Computed values

Compound & Symmetry & Case & Functional & Direction-averaged surface stress (tensile positive) [N/m] \\
\hline
Ti$_{5}$TaC$_{4}$ (001) & C2/m & terminated by half a plane of Ti over Ti and C & r²SCAN & 0.2 \\
RhSnS & P21/c & (010) surface, ending in SnS over Rh & r²SCAN & -0.1 \\
LaRu2P2 & I4/mmm & (001) surface, ending in half a plane of La over P & r²SCAN & 0.4 \\
BaZn$_{2}$Al$_{2}$ (112) & I4/mmm & terminated by Zn over BaAl$_{2}$ & r²SCAN & 1.0 \\
Zn$_{2}$Ni$_{3}$O$_{8}$ (100) & C2/m & terminated by Zn over 4 O & r2SCAN+U & -2.4 \\
ScMgNi (001) & Cmcm & terminated by ScMgNi over ScMgNi & r²SCAN & 1.4 \\
Sc2Nb3Si4 & Pnma & (010) surface, ending in Si over Sc & r²SCAN & 1.3 \\
vanadium aluminum carbide MAX phase (10$\bar{1}$0) & - & terminated by Al (out of V$_{2}$Al) over 2 V (out of V$_{2}$Al) and 2 C & r²SCAN & 1.4 \\
C$_{12}$H$_{12}$Br$_{3}$N$_{2}$Sb (001) & P$\bar{1}$ & terminated by Br over HBr & r2SCAN+rVV10 & 0.1 \\
BiAs$_{3}$S$_{6}$ (10$\bar{2}$) & P2$_{1}$/m & terminated by Bi over S & r2SCAN+rVV10 & 0.0 \\
ScNb$_{2}$Al$_{4}$ (100) & I4/mmm & terminated by 2 Al over ScNb$_{2}$ & r²SCAN & 3.0 \\
Ca2MgRuO6 & P21/c & (10-1) surface, ending in O over O & r²SCAN & -0.2 \\